Calculated properties

- Pb₅Zr₂Ti₃O₁₅ (#25): derived from HSE06, and from the study of self-trapping (r2SCAN, with the carrier's self-interaction removed), with any spin-orbit correction computed band gap, with any spin-orbit shift, less the depth of the self-trapped electron's level 2.35 eV
- alpha-V2O5 (Pmmn): derived from HSE06, and from the study of self-trapping (r2SCAN+rVV10, with the carrier's self-interaction removed), with any spin-orbit correction computed band gap, with any spin-orbit shift, less the depth of the self-trapped electron's level 2.76 eV
- ZrNbO₄F (#9): derived from HSE06, and from the study of self-trapping (r2SCAN, with the carrier's self-interaction removed), with any spin-orbit correction computed band gap, with any spin-orbit shift, less the depth of the self-trapped electron's level 3.53 eV
- PbZrO₄ (#13): derived from HSE06, and from the study of self-trapping (r2SCAN, with the carrier's self-interaction removed), with any spin-orbit correction computed band gap, with any spin-orbit shift, less the depth of the self-trapped electron's level 2.13 eV
- Ca₃SnSi₂O₉ (#14): derived from HSE06, and from the study of self-trapping (r2SCAN, with the carrier's self-interaction removed), with any spin-orbit correction computed band gap, with any spin-orbit shift, less the depth of the self-trapped electron's level 3.13 eV
- SrGeTeO6 (P312): derived from HSE06, and from the study of self-trapping (r2SCAN, with the carrier's self-interaction removed), with any spin-orbit correction computed band gap, with any spin-orbit shift, less the depth of the self-trapped electron's level 3.28 eV
- BaTi2O5 (C2): derived from HSE06, and from the study of self-trapping (r2SCAN, with the carrier's self-interaction removed), with any spin-orbit correction computed band gap, with any spin-orbit shift, less the depth of the self-trapped electron's level 2.91 eV